| formula | system | method | result |
|---|---|---|---|
| gas-phase reaction HfCl4 + Si(NH2)(OSiH3)3 → Hf(NHSi(OSiH3)3)Cl3 + HCl | second reactant: a molecular model of an amino group on oxide; surface modeled: silicon oxynitride | ωB97X-D3(BJ) | Hf–Cl interatomic distance for the bond that reacts in the first reactant 2.31 Å; Mayer bond order in reactant 1 of the Hf–Cl bond involved in the reaction 1.17; Hirshfeld partial charge on the Hf atom of the first reactant 0.66 e; bond distance d(H–N) (reactant 2, reacting bond) 1.01 Å; H–N Mayer bond order in the second reactant (reacting bond) 0.93 |
| gas-phase reaction Hf(CH3)2Cp2 + SiCl(OSiH3)3 → Hf(CH3)Cp2Cl + Si(CH3)(OSiH3)3 | second reactant: a molecular model of a chloride; surface modeled: silica | ωB97X-D3(BJ) | Hf–Cl internuclear separation for the new bond in the first-listed product 2.41 Å; Mayer's bond order for the new hafnium-chlorine bond in the first-listed product 1.02; Hirshfeld partial charge on the Hf atom of the first product 0.52 e; length of the newly formed Si–C bond in the second product 1.84 Å; Mayer's bond order for the new silicon-carbon bond in the second-listed product 1.22; net charge on the second product's reaction-site silicon from Hirshfeld population analysis 0.57 e |